Calculated properties

crystal, symmetry, method, net magnetization [Bohr magnetons per atom]
UFeB2, Pnma, r2SCAN meta-GGA, 0.36